Calculated properties

* LaZrPd4Al2 intermetallic (P-6m2): r2SCAN field gradient Vzz (La) -14.0 ×10²¹ V/m², field gradient's asymmetry (La) 0.00, quadrupole coupling size (La) 69.7 MHz, highest NQR line (La) 14.9 MHz, field gradient Vzz (Zr) -6.08 ×10²¹ V/m², field gradient's asymmetry (Zr) 0.00
* Ce2O2S (P-3m1): r2SCAN field gradient Vzz (O) -1.06 ×10²¹ V/m², field gradient's asymmetry (O) 0.21, quadrupole coupling size (O) 0.656 MHz, highest NQR line (O) 0.195 MHz, field gradient Vzz (S) 1.23 ×10²¹ V/m², field gradient's asymmetry (S) 0.01
* Ni2RhSe4 (P-1): r2SCAN field gradient Vzz (Ni) -5.43 ×10²¹ V/m², field gradient's asymmetry (Ni) 0.62, quadrupole coupling size (Ni) 21.3 MHz, highest NQR line (Ni) 11.3 MHz, field gradient Vzz (Rh) -2.73 ×10²¹ V/m², field gradient's asymmetry (Rh) 0.35
* C11H7Cl2NS (P21): r2SCAN+rVV10 field gradient Vzz (N) -8.99 ×10²¹ V/m², field gradient's asymmetry (N) 0.07, quadrupole coupling size (N) 4.44 MHz, highest NQR line (N) 3.41 MHz, field gradient Vzz (S) -22.6 ×10²¹ V/m², field gradient's asymmetry (S) 0.83